First-principles data

Q: What does r²SCAN give for tetragonal VAu3 (P4/mmm, no. 123)?
A: The V 3d PDOS at EF (states/eV/V atom) is 0.77 and the Au 5d PDOS at EF (states/eV/Au atom) is 0.086.

Q: What does r²SCAN give for tetragonal LaIrGa2Al4 (P4/mmm, no. 123)?
A: The ε2 at 3 eV excluding the intraband (Drude) term is 14 and the ε2 at 5 eV excluding the intraband (Drude) term is 9.4.

Q: What does r²SCAN give for Y3PuS6 (P21/m)?
A: The average net Bader charge per Y atom is 2.04 e, the average net Bader charge per Pu atom is 1.87 e and the average net Bader charge per S atom is -1.33 e.

Task: estimate the r²SCAN result for NaBiSn2S4 (Fmm2).
Answer: reflectance at a wavelength of 450 nm 46 %, reflectance at a wavelength of 550 nm 43 %, reflectance at a wavelength of 633 nm 41 % and reflectance at a wavelength of 650 nm 41 %

Q: What does r2SCAN+rVV10 shifted to the HSE06 gap give for triclinic C19H15FeNO3 (P-1, no. 2)?
A: The refractive index at 589 nm for light polarized at 37° to b is 1.77, the RI at 589 nm (vibration direction 29° from a) is 1.91 and the n (λ = 589 nm, E at 43° to c) is 2.14.

Task: estimate the r²SCAN result for tetragonal LaNiZnN (P4/nmm, no. 129).
Answer: free-carrier plasma energy without interband screening 3.53 eV, minimum principal-axis bare plasma energy ħω_p,min 2.14 eV, lowest plasmon excitation energy 12.64 eV, plasmonic figure of merit −ε′/ε″ at 633 nm 0.07, fraction of incident sunlight absorbed by an opaque specimen 51 % and luminous transmittance T_lum for a 10 nm thin film 31 %

Q: What does r2SCAN+U give for monoclinic Ac3MnGa2O9 (C2/m, no. 12)?
A: The Nv at 300 K is 1.7e+19 cm^-3, the spacing between the uppermost valence band and the next one of like spin is 1.76 eV and the energy spacing ΔE between the α- and β-spin valence-band tops is 1.83 eV.

Task: estimate the r2SCAN+rVV10 result for cubic strontium phosphide (Sr3P2) (Ia-3, no. 206).
Answer: 11 component of the elastic stiffness tensor in Voigt notation 51.6 GPa, 12 component of the elastic stiffness tensor in Voigt notation 27.7 GPa and 44 component of the elastic stiffness tensor in Voigt notation 16.6 GPa